First-principles data

## orthorhombic AgAuLa<sub>2</sub>Mg<sub>4</sub> (Amm2, No. 38)
HSE06 hybrid DFT results
calculated band gap E<sub>g</sub>: 0.00 eV

## orthorhombic Pb<sub>3</sub>STe<sub>3</sub>Zn(010) slab (Amm2, No. 38), 11.8 Å thick
r2SCAN meta-GGA results
calculated band gap E<sub>g</sub>: 1.39 eV

## tetragonal MoNTa(110) slab (P4/nmm, No. 129), 6.5 Å thick
HSE06 hybrid DFT results
calculated band gap E<sub>g</sub>: 0.00 eV

## cubic AuCaSnY(110) slab (F-43m, No. 216), 5.2 Å thick
r2SCAN meta-GGA results
calculated band gap E<sub>g</sub>: 0.52 eV

## trigonal AgAl<sub>2</sub>Au<sub>2</sub>Mg(10-10) slab (P-3m1, No. 164), 3.9 Å thick
N12 results
calculated band gap E<sub>g</sub>: 0.00 eV

## Y2Rh2In (Immm)
WC results
calculated band gap E<sub>g</sub>: 0.00 eV

## orthorhombic As<sub>2</sub>GaIn (Cmmm, No. 65)
evGW0@r²SCAN results
calculated band gap E<sub>g</sub>: 0.73 eV
experimental value: Ga0.5In0.5As (alloy, F-43m): band gap 0.81 eV

## rhombohedral silver(I) chloride(11-20) slab (R3m, No. 160), 4.2 Å thick
HSE06 hybrid DFT results
calculated band gap E<sub>g</sub>: 3.40 eV
experimental value: bulk AgCl (Fm-3m): band gap 3.3 eV (approximate)